First-principles data

Compound  Space group  System  Method  Remark  Result
SrCoZnP  P4/nmm, #129  (1 0 1) slab, 7.0 Å thick  PBEsol+DMFT  -  maximum long-time d-shell magnetic moment in the paramagnetic phase 0.145 Bohr magnetons; highest instantaneous on-site magnetic moment of the d electrons 1.379 Bohr magnetons; mass enhancement m*/m 1.177
MgVO3  Cmcm, #63  substitutional antimony on the magnesium site, 1 out of 6  v2-sregTM  doubtful  calculated largest energy gap near the Fermi level 0.939 eV
Mg3Zn4O7  C2/m, #12  neutral oxygen vacancy (next to 6 Zn), 28-atom simulation cell  r²SCAN  -  average outward movement of the atoms coordinating the defect site -0.085 angstrom; displacement d_max of the most displaced host atom 0.114 angstrom
Ba2Au5Ag5  Pmmm, #47  neutral barium vacancy (next to 12 Ag and 6 Au), 24-atom simulation cell, with respect to the elemental phases  r2SCAN+SOC  doubtful: it includes the strain energy of another functional's geometry  formation enthalpy 3.09 eV
GeSiO4  P2_1/c, #14  (0 0 1) slab, 7.0 Å thick  GGA-PBEsol  -  CBM depth below vacuum 4.38 eV
Ca2Mg3Y  P4/mmm, #123  (1 1 0) slab, 10.8 Å thick  r2SCAN+D3(BJ)  -  surface energy γ 0.86 J/m2
SrInP  Pnma, #62  (1 0 0) slab, 11.1 Å thick  r²SCAN  -  vacuum work function 3.93 eV
AgZrPO5  C2/c, #15  substitutional germanium on the phosphorus site, 1 out of 4  HSE12s  -  calculated largest energy gap near the Fermi level 2.932 eV; calculated gap between the highest occupied and lowest unoccupied levels 1.797 eV; total spin magnetic moment of the cell 1 Bohr magnetons; maximum local spin moment 0.445 Bohr magnetons